Simulation summary

C4 Pt1 Sn1 Ta4 (P3m1) | r2SCAN meta-GGA | volumetric mass density 11.38 g/cm^3 | average nearest-neighbor distance 2.145 Å | length of lattice vector a 3.590 Å | unit-cell parameter c 14.20 Å | mean bond length between the Pt site and its 4 nearest neighbours 2.566 Å
Bi1 Ge2 Sb1 Te5 (P3m1) | rev-vdW-DF2 | volumetric mass density 6.704 g/cm^3 | average nearest-neighbor distance 3.018 Å | length of lattice vector a 4.303 Å | unit-cell parameter c 17.21 Å | mean bond length between the Bi site and its 6 nearest neighbours 3.166 Å
L1₁-ordered CuPt | DFT (PBE) | volumetric mass density 15.33 g/cm^3 | average nearest-neighbor distance 2.671 Å | length of lattice vector a 2.742 Å | unit-cell parameter c 12.91 Å | mean bond length between the Cu site and its 12 nearest neighbours 2.707 Å [observed: a = 2.7, c = 12.9 Å (L1_1 (rhombohedral, ordered)); CuPt (hongshiite, R-3m): density 15.63 g/cm³]
TiSiO$_{4}$ (titanium orthosilicate) (Imm2) | r2SCAN meta-GGA | volumetric mass density 1.847 g/cm^3 | average nearest-neighbor distance 1.663 Å | length of lattice vector a 5.606 Å | lattice parameter b 9.605 Å | unit-cell parameter c 9.347 Å | mean bond length between the Ti site and its 4 nearest neighbours 1.804 Å
W3TaSi5 (Cm) | r2SCAN meta-GGA | volumetric mass density 11.14 g/cm^3 | average nearest-neighbor distance 2.544 Å | length of lattice vector a 8.825 Å | lattice parameter b 3.278 Å | unit-cell parameter c 9.348 Å | interaxial angle β in the conventional cell 105.8 °
Al1 As1 P1 Sc1 (Cc) | DFT (PBEsol) | volumetric mass density 3.092 g/cm^3 | average nearest-neighbor distance 2.439 Å | length of lattice vector a 8.429 Å | lattice parameter b 8.474 Å | unit-cell parameter c 6.756 Å | interaxial angle β in the conventional cell 127.7 °
ScPb2PTe6 (Fm-3m) | DFT (PBEsol) | volumetric mass density 6.777 g/cm^3 | average nearest-neighbor distance 2.855 Å | length of lattice vector a 10.72 Å | mean bond length between the Te site and its 2 nearest neighbours 2.679 Å
Cu1 Sn3 (P6$_{3}$/mmc) | DFT (PBEsol) | volumetric mass density 7.366 g/cm^3 | average nearest-neighbor distance 2.722 Å | length of lattice vector a 7.480 Å | unit-cell parameter c 3.904 Å | mean bond length between the Sn site and its 12 nearest neighbours 3.314 Å
L10 AuCu | DFT (PBE) | volumetric mass density 14.42 g/cm^3 | average nearest-neighbor distance 2.718 Å | smallest first-neighbour distance of copper 2.718 Å [observed: AuCu (tetra-auricupride, P4/mmm): density 15.03 g/cm³]
NbGe$_{2}$ (niobium digermanide) (Fddd) | DFT (PBE) | volumetric mass density 7.988 g/cm^3 | average nearest-neighbor distance 2.648 Å | length of lattice vector a 5.027 Å | lattice parameter b 8.834 Å | unit-cell parameter c 8.919 Å | mean bond length between the Ge site and its 14 nearest neighbours 2.978 Å [observed: NbGe2 (CrSi2 type, P6222): density 8.2 g/cm³ (x-ray density)]
PtSi (platinum silicide) (P6$_{3}$mc) | r2SCAN meta-GGA | volumetric mass density 9.605 g/cm^3 | average nearest-neighbor distance 2.327 Å | length of lattice vector a 3.611 Å | unit-cell parameter c 6.832 Å | smallest separation between any platinum atom and another atom 2.327 Å [observed: PtSi (MnP type, Pnma): density 12.4 g/cm³]
ordered AlTe$_{0.5}$Se$_{0.5}$ (R3m) | PBE+D3(BJ) | volumetric mass density 3.939 g/cm^3 | average nearest-neighbor distance 2.549 Å | length of lattice vector a 3.903 Å | mean bond length between the Al site and its 4 nearest neighbours 2.565 Å
O6 Sr2 Ta1 Ti1 (P4/mmm) | DFT (PBE) | volumetric mass density 6.428 g/cm^3 | average nearest-neighbor distance 2.148 Å | length of lattice vector a 4.010 Å | unit-cell parameter c 8.033 Å | mean bond length between the Ta site and its 6 nearest neighbours 2.004 Å
NbZrO4 (P4/nbm) | DFT (PBE) | volumetric mass density 6.094 g/cm^3 | average nearest-neighbor distance 2.015 Å | length of lattice vector a 5.156 Å | unit-cell parameter c 5.087 Å | mean bond length between the Nb site and its 4 nearest neighbours 1.974 Å
C1 Ge2 (P3m1) | DFT (PBE) | volumetric mass density 5.644 g/cm^3 | average nearest-neighbor distance 2.079 Å | length of lattice vector a 3.435 Å | unit-cell parameter c 9.054 Å | mean bond length between the C site and its 4 nearest neighbours 2.062 Å
Al1 Fe3 H1 (Pm$\bar{3}$m), uniaxial [110] strain of -0.8% | DFT (PBEsol) | volumetric mass density 6.775 g/cm^3 | average nearest-neighbor distance 1.962 Å | smallest first-neighbour distance of aluminum 2.550 Å | d$_{max}$ from Al to its first coordination shell 2.573 Å | average transverse strain 0.301 %
Al1 W3 (Pm$\bar{3}$n) | DFT (PBEsol) | volumetric mass density 15.81 g/cm^3 | average nearest-neighbor distance 2.550 Å | length of lattice vector a 4.954 Å | mean bond length between the W site and its 14 nearest neighbours 2.878 Å
Co3 Fe1 (Pm$\bar{3}$m) | DFT (PBEsol) | volumetric mass density 9.141 g/cm^3 | average nearest-neighbor distance 2.463 Å | length of lattice vector a 3.483 Å | mean bond length between the Co site and its 12 nearest neighbours 2.463 Å
ordered TiS$_{1.5}$Se$_{0.5}$ (P3m1) | PBE+D3(BJ) | volumetric mass density 3.947 g/cm^3 | average nearest-neighbor distance 2.448 Å | length of lattice vector a 3.343 Å | unit-cell parameter c 11.77 Å | mean bond length between the Ti site and its 6 nearest neighbours 2.462 Å
Al1 As1 In3 P3 (Amm2) | DFT (PBE) | volumetric mass density 5.415 g/cm^3 | average nearest-neighbor distance 2.652 Å | length of lattice vector a 3.853 Å | lattice parameter b 10.98 Å | unit-cell parameter c 7.816 Å | mean bond length between the As site and its 6 nearest neighbours 2.799 Å
ordered SnTe$_{0.5}$S$_{0.5}$ (P4/mmm) | r2SCAN meta-GGA | volumetric mass density 5.734 g/cm^3 | average nearest-neighbor distance 3.062 Å | length of lattice vector a 4.330 Å | unit-cell parameter c 6.132 Å | mean bond length between the Sn site and its 6 nearest neighbours 3.063 Å
Co4 Lu1 Y1 (F$\bar{4}$3m), uniaxial [110] strain of +2% | DFT (PBE) | volumetric mass density 9.170 g/cm^3 | average nearest-neighbor distance 2.638 Å | smallest first-neighbour distance of yttrium 2.916 Å | d$_{max}$ from Y to its first coordination shell 3.098 Å | average transverse strain -0.740 %
HfZrGe2O8 (Pmm2) | PBE+D3(BJ) | volumetric mass density 7.042 g/cm^3 | average nearest-neighbor distance 1.951 Å | length of lattice vector a 3.390 Å | lattice parameter b 3.493 Å | unit-cell parameter c 10.81 Å | mean bond length between the Ge site and its 4 nearest neighbours 1.917 Å
Au3 In2 Pd2 Si3 (P2/m) | DFT (PBEsol) | volumetric mass density 10.58 g/cm^3 | average nearest-neighbor distance 2.573 Å | length of lattice vector a 6.323 Å | lattice parameter b 2.842 Å | unit-cell parameter c 9.950 Å | interaxial angle β in the conventional cell 101.2 °